We ran r2SCAN+rVV10 on NaFeCl14 (#1) and found that its ΔHf is -0.6 eV atom⁻¹.
We ran r²SCAN on Nb5Al2Sb (I4/mcm) and found that its ΔHf is -0.4 eV atom⁻¹.
We ran r2SCAN+rVV10 on AuSbSe (Pmn21) and found that its ΔHf is -0.1 eV atom⁻¹.
When TlTaS4 (#15) is calculated with r2SCAN+rVV10, the ΔHf is -0.7 eV atom⁻¹.
When C8H5F3N2 (#145) is calculated with r2SCAN+rVV10, the ΔHf is -0.4 eV atom⁻¹.
When ordered Rb0.5Na1.5ZnSn (#6) is calculated with r²SCAN, the ΔHf is -0.2 eV atom⁻¹.
We ran r²SCAN on SrAgZn11 (#12) and found that its ΔHf is -0.1 eV atom⁻¹.
When BaMg2Ir (#63) is calculated with r²SCAN, the ΔHf is -0.3 eV atom⁻¹.
We ran r2SCAN+U on MgNi2(PO4)2 (#15) and found that its ΔHf is -2.3 eV atom⁻¹.
We ran r²SCAN on Ca2PtO4 (#74) and found that its ΔHf is -2.1 eV atom⁻¹.
When RbBiMo2O8 (rubidium bismuth double molybdate) (#14) is calculated with r²SCAN, the ΔHf is -2.1 eV atom⁻¹.
We ran r²SCAN on Ca2CoRhSn4 (#38) and found that its ΔHf is -0.5 eV atom⁻¹.
We ran r²SCAN on Cu3MgCr8Se16 (#160) and found that its ΔHf is -0.8 eV atom⁻¹.
We ran r2SCAN+U+rVV10 on Ni5(TeO3)4Br2 (#15) and found that its ΔHf is -1.1 eV atom⁻¹.
We ran r2SCAN+U+rVV10 on Tl2FeSnCl6 (#2) and found that its ΔHf is -1.2 eV atom⁻¹.
We ran r²SCAN on C15 CaPt2 and found that its ΔHf is -1.0 eV atom⁻¹.